DFT results

[PET-OMat-S (machine-learned potential)] VCo [Pm-3m]: volume = 12.2 Å³/atom
[r2SCAN] Sc3CoAg2 [Cmmm]: volume = 18.2 Å³/atom
[SCAN+rVV10] Mo2STe3 [Pmn21]: volume = 23.6 Å³/atom
[r2SCAN] ZnSnGeO5 [C2/c]: volume = 13.0 Å³/atom
[HSE06] ZnInGa [P-1]: volume = 20.3 Å³/atom
[PBEsol] Cd4OSe3 [Pmn21]: volume = 24.7 Å³/atom
[PBEsol] La2RuPd [Fm-3m]: volume = 22.5 Å³/atom
[MACE-MPA-0 (machine-learned potential)] Cu2In2Sb [C2/m]: volume = 21.0 Å³/atom
[vdW-DF3-opt2] Zn2Ge2TeSe [Pm]: volume = 21.3 Å³/atom
[PET-OMat-S (machine-learned potential)] Zn6S5Se [C2]: volume = 20.7 Å³/atom
[EAM (force field)] FeNi4Al3 [Cmmm] (remark: not the ground state): volume = 12.8 Å³/atom
[SevenNet-0 (machine-learned potential)] Mg5Pd [P4/mmm]: volume = 20.4 Å³/atom
[r2SCAN] Fe4Rh5Cu [P4/mmm]: volume = 13.3 Å³/atom
[PET-OMat-S (machine-learned potential)] Fe5CoPd2Pt2 [Pmm2]: volume = 13.4 Å³/atom
[AM05] Cu2HgSiSe2Te2 [Fmm2]: volume = 25.5 Å³/atom
[PET-OMat-S (machine-learned potential)] CrIr2 [Cmcm]: volume = 13.5 Å³/atom
[PET-OMat-S (machine-learned potential)] HfPdBi [P-62m]: volume = 21.3 Å³/atom
[MACE-MPA-0 (machine-learned potential)] La2Co2BC3 [P1]: volume = 13.8 Å³/atom
[r2SCAN] CaCuO2 [P4/mmm]: volume = 11.7 Å³/atom
[r²SCAN+rVV10] Ca4Fe4P4C3N [I4mm]: volume = 14.2 Å³/atom
[PBEsol] Fr2NiHF3 [Fmm2]: volume = 23.9 Å³/atom
[r2SCAN] Ge5Si4C [R3m]: volume = 19.4 Å³/atom
[PBEsol] Cu2HgSiTeS3 [Cm]: volume = 20.8 Å³/atom
[r²SCAN+SOC] Sc2ZrPd [P4/mmm]: volume = 20.7 Å³/atom